Computed values

| Formula | Method | Nearest surface Cu distance from adsorbate C [Å] | Length of the C–H bond in the adsorbed state [Å] | C–C bond length in the adsorbate [Å] | Length of the C–O bond in the adsorbed state [Å] |
|---|---|---|---|---|---|
| CHCO/Cu(111) adsorption system | rev-vdW-DF2 | 2.06 | 1.10 | 1.33 | 1.17 |